Computed values

| Formula | Space group | Functional | Remark | Mixing energy relative to Sr2ZnTeO6 and Ba2ZnTeO6 in the C2/m structure [meV/atom] |
|---|---|---|---|---|
| BaSrZnTeO6 | Cm, No. 8 | BLYP | doubtful: it includes the strain energy of another functional's geometry | 14.24 |